Calculated properties

Formula  Symmetry  System  Functional  Remark  Result
TlHgCl3  Pnma  cadmium dopant on a thallium site, 1 in 8  r²SCAN  doubtful: the result may have an error that comes from the set-up or the analysis  mean distance from the doped site to its 8 nearest neighbours 3.084 Å
Ga3Al3P4As2  P-4m2  indium dopant on a gallium site (next to 4 As), 1 in 12  HSE  doubtful: it includes the strain energy of another functional's geometry  substitution energy 0.47 eV
V8Ir  I4/mmm  (100) surface, 17.8 Å film  HSEsol  -  computed band gap 0.00 eV
NiO2F  C2221  (110) surface, 11.9 Å film  GGA-PBEsol  -  work function 6.42 eV